{"formula": "monoclinic Rb₂AuCuTe₂", "sg": "C2/m, No. 12", "xc": "B1WC", "calculated smallest direct gap [eV]": 2.462}
{"formula": "monoclinic ordered AuGaTe₁.₅Se₀.₅", "sg": "C2, No. 5", "xc": "PET-OMat-S (machine-learned potential)", "highest zone-centre vibration of the computed cell [cm⁻¹]": 197.5}
{"formula": "triclinic KNaCdSiS₂Se₂", "sg": "P1, No. 1", "xc": "PET-MAD-S 1.6 (machine-learned potential)", "volume [Å³ per atom]": 24.9}
{"formula": "cubic MnRu₂Bi", "sg": "Fm3̄m, No. 225", "xc": "SevenNet-0 (machine-learned potential)", "longitudinal speed of sound in a polycrystal [km/s]": 4.340, "transverse speed of sound in a polycrystal [km/s]": 1.577, "elastic Debye temperature [K]": 210.7}
{"formula": "MgYAgAu", "sg": "I4/mmm", "xc": "WC", "density of states within about 0.4 eV of the Fermi level [states/eV per atom]": 0.577}
{"formula": "Hf3TiN4", "sg": "I4/mmm", "xc": "optB88-vdW", "density of states within about 0.2 eV of the Fermi level [states/eV per atom]": 0.358}
{"formula": "NaGaVO4", "sg": "I-4", "xc": "DFT (r2SCAN)", "largest spin moment on one atom [μB]": 0.797}
{"formula": "tetragonal NbPt", "sg": "P4/mmm, No. 123", "xc": "PBEsol+DMFT", "largest lasting moment of a d shell in the paramagnet [μB]": 0.047, "largest instantaneous moment of a d shell [μB]": 1.721, "mass enhancement of the quasiparticles": 1.072}